DFT results

Crystal  Symmetry  Theory  Average bond length from Ti to its 12 closest atoms [Å]  Average bond length from Ta to its 12 closest atoms [Å]
TaTiAl8  P2/m  PBE  2.880  2.884